Formula; Space group; System; Functional; Remark; ΔE_sub [eV]
Y2Cu3Si; Pmm2; In at the Si position (InSi), 1 of 4 replaced; PET-MAD-S 1.6 (machine-learned potential); -; 0.8
NbRh; P4/mmm; Ta at the Rh position (TaRh), 1 of 16 replaced; DFT (PBEsol); doubtful; 1.4
In8N3As5; Pmm2; P substituting for As (site 1 of 3), 1 in 10; DFT (PBEsol); -; 0.0
Mg3Cd3Zn2Se8; P-4; Sb at the Cd position (SbCd) (site 2 of 2), 1 of 6 replaced; optB88-vdW; doubtful: it includes the strain energy of another functional's geometry; 2.6
Ni3Ti-type TiPd3; -; Bi at the Ti position (BiTi) (site 2 of 2), 1 of 12 replaced; vdW-DF3-opt2; doubtful: it includes the strain energy of another functional's geometry; 2.1
Sr4Ga3Ge; Pmm2; La at the Sr position (LaSr) (next to 5 Ga and 2 Ge), 1 of 16 replaced; PET-OMAD-S (machine-learned potential); -; -0.4
VPd2Ag; P4/mmm; Pt at the Pd position (Pt_Pd), 1 of 16 replaced; r2SCAN+SOC; -; -0.5
La2O; P4/mmm; C at the O position (CO), 1 of 8 replaced; r2SCAN meta-GGA; -; 5.7